Crystal	Case	Method	Remark	Charge state with minimum formation energy at the GaN VBM [e]	Stable charge q at the GaN conduction-band edge Fermi level position [e]
N_3≡Ge configuration, Ge substituting for the dangling-bond Ga, near the interface of Si3N4 on the polar GaN faces	in the GaN, 0.6 Å away from interface 1 with Si3N4, gallium face (0001)	HSE	one site in one model; shallow levels aren't counted	2	0.00
interstitial O atom near the interface of Al2SiO5 with GaN(0001)	0.0 Å into the amorphous Al2SiO5 from interface 2, the N face, (000-1), of GaN against Al2SiO5, bonded to 1 Al + 3 Ga at charge +2, bonded to 1 Ga + 2 Si at charge -2	HISS	one site in one model; shallow levels aren't counted; includes a wider rearrangement of the stack; the defect moves or rebonds away from this site; its depth differs with its charge	2	-2
Ga vacancy with added 2 H near the interface of pseudomorphic Al0.25Ga0.75N on GaN(0001)	4.2 Å into the Al0.25Ga0.75N from interface 1, the Ga face, (0001), of GaN against Al0.25Ga0.75N	TASK	one site in one model; shallow levels aren't counted; a broken-symmetry spin state	1	-1
V_O carrying 2 extra H atoms near the Al2O3/GaN(0001) heterointerface	1.1 Å into amorphous Al2O3 from interface 1 (Ga face, (0001), of GaN)	r²SCAN	one site in one model; shallow levels aren't counted; the passivant doesn't stay bonded at the defect; includes a wider rearrangement of the stack	4	0.00
an Al vacancy near the interface of pseudomorphic Al0.5Ga0.5N on GaN(0001)	1.0 Å into the Al0.5Ga0.5N from interface 2, the N face, (000-1), of GaN against Al0.5Ga0.5N, at a site bonded to 4 N	HSE	one site in one model; shallow levels aren't counted; the defect moves or rebonds away from this site	3	-3
V_Ga near the interface of SiO2 on the polar faces of GaN	d = 6.0 Å from interface 1 into GaN, (0001) Ga-face of GaN abutting SiO2, NN: 4 N	TASK	one site in one model; shallow levels aren't counted; the defect moves or rebonds away from this site	3	-3